formula  symmetry  theory  result
Nb13In3  Amm2  r²SCAN  ⟨q_Bader⟩(Nb) 0.14 e; ⟨q_Bader⟩(In) -0.59 e
Sr3Cd8Ge4  I4/mmm  r²SCAN  imaginary part of the interband dielectric function at 0.5 eV 15; imaginary part of the interband dielectric function at 0.75 eV 11; imaginary part of the interband dielectric function at 1 eV 16; imaginary part of the interband dielectric function at 1.25 eV 28; imaginary part of the interband dielectric function at 1.5 eV 24; imaginary part of the interband dielectric function at 2 eV 18
Y2AgSi  Amm2  r²SCAN  yttrium 4d occupation number per atom 2.0; normalized first moment of the occupied Y 4d projected density of states about EF -2.02 eV; silver 4d occupation number per atom 9.7; normalized first moment of the occupied Ag 4d projected density of states about EF -5.54 eV; silicon 3p occupation number per atom 3.4; normalized first moment of the occupied Si 3p projected density of states about EF -2.12 eV
Y6MnBi2  P-62m  r²SCAN+rVV10  minimum yttrium–manganese bond distance d_min 2.95 Å; minimum yttrium–bismuth bond distance d_min 3.21 Å
CsNi(CO3)2  C2/c  HSE06  calculated spin-resolved band gap (one channel) 5.24 eV
V6MnGa5  Cmmm  r²SCAN  formation enthalpy -0.29 eV per atom
CsZnVP6O18  P1  r²SCAN+U  first-order pressure coefficient of the electronic gap 12.2 meV/GPa; calculated band gap volume deformation potential -0.47 eV; calculated V(∂Eg^dir/∂V) -0.37 eV; slope of ln(magnetic moment) vs. ln(volume) 0.05; B 38.4 GPa
Au2HfAl  P6_3/mmc  r²SCAN  calculated bandgap energy 0.00 eV